First-principles data

When a (112)-oriented surface of Mg-Ag-Sn compound Mg2Ag5Sn (P4/mmm) is calculated with r²SCAN (remark: on (112), next to Ag and Mg), the energy of dissociatively adsorbed H2O with adjacent fragments, using the r²SCAN functional is -0.62 eV.
We ran r²SCAN on the (0001) surface of pyrophanite (MnTiO3) (R-3) (remark: on (0001), O next to Mn, H to O) and found that its energy of dissociatively adsorbed H2O with adjacent fragments, using the r²SCAN functional is -0.60 eV.
When a (011)-oriented TiAsTe surface (Immm) is calculated with r²SCAN (remark: on (011), O next to Ti, H to As and Ti), the energy of dissociatively adsorbed H2O with adjacent fragments, using the r²SCAN functional is 0.54 eV.
We ran r²SCAN on a (103)-oriented surface of Co3Al2Si (cobalt aluminum silicide) (P4/mmm) (remark: on (103), O next to Al and Co, H to Co) and found that its energy of dissociatively adsorbed H2O with adjacent fragments, using the r²SCAN functional is -1.53 eV.
When the (010) surface of GdAu (Cmcm) is calculated with r²SCAN (remark: on (010), next to Gd), the energy of dissociatively adsorbed H2O with adjacent fragments, using the r²SCAN functional is -2.54 eV.
We ran r²SCAN on a (11-2)-oriented surface of Mn-Ga compound Mn3Ga4 (C2/m) (remark: on (11−2), O next to Ga and Mn, H to Mn) and found that its energy of dissociatively adsorbed H2O with adjacent fragments, using the r²SCAN functional is -0.91 eV.
When the (001) surface of MgHf4N5 (I4/m) is calculated with r²SCAN (remark: on (001), O next to Hf, H to N), the energy of dissociatively adsorbed H2O with adjacent fragments, using the r²SCAN functional is -0.98 eV.
When a (110)-oriented surface of Rh-Cu-Al compound Rh3CuAl2 (P4/mmm) is calculated with r²SCAN (remark: on (110), O next to Al and Rh, H to Rh), the energy of dissociatively adsorbed H2O with adjacent fragments, using the r²SCAN functional is -1.10 eV.
We ran r²SCAN on a (112)-oriented Sr3SiO5 surface (I4/mcm) (remark: on (112), O next to Sr, H to O) and found that its energy of dissociatively adsorbed H2O with adjacent fragments, using the r²SCAN functional is -1.24 eV.
We ran r²SCAN on a (11-20)-oriented surface of Mg-Hg compound Mg7Hg2 (P-3m1) (remark: on (11−20), O next to Mg, H to Hg and Mg) and found that its energy of dissociatively adsorbed H2O with adjacent fragments, using the r²SCAN functional is -1.48 eV.
We ran r²SCAN on the (001) surface of HfAu2 (I4/mmm) (remark: on (001), O next to Au and Hf, H to Au) and found that its energy of dissociatively adsorbed H2O with adjacent fragments, using the r²SCAN functional is -0.03 eV.
When a (130)-oriented Ti6SiC4 surface (Cmcm) is calculated with r²SCAN (remark: on (130), O next to Ti, H to C), the energy of dissociatively adsorbed H2O with adjacent fragments, using the r²SCAN functional is -2.52 eV.